InGaZnO4 in the amorphous phase, In atom (bonded to 5 O; 2.50 Å from the defect) at interstitial H (charge +1; as a hydroxyl; nearest metals In at 2.5 Å, Ga at 2.5 Å, Zn at 2.5 Å, In at 2.5 Å and In at 3.0 Å)
functional: LAK on r2SCAN geometries
remark: such values missed their lab check, which had only other elements; a learned potential made the glass; the sign means little, as η is near 1
¹¹⁵In quadrupolar coupling constant C_Q: -306 MHz